At the GGA-PBEsol level, monoclinic AlIn3AsSb3 (No. 8) shows a V/N of 31 Å^3/atom.